Simulation summary

Ag2Au6Sn (Imm2, orthorhombic) by GGA-PBEsol → average volume per atom 17.5 Å³/atom
TiCoSi (P-62m, hexagonal), Ag-on-Co substitution, 1 in every 9 substituted by SevenNet-l3i5 (machine-learned potential) → substitution energy E_sub 1.54 eV
RuAsSe (P21/c), (001) surface, 11.3 Å film by PET-OMat-S (machine-learned potential) → surface energy 0.76 J/m2
Y4SiPSe2 (P2/m, monoclinic) by GGA-PBEsol → formation enthalpy -1.63 eV atom⁻¹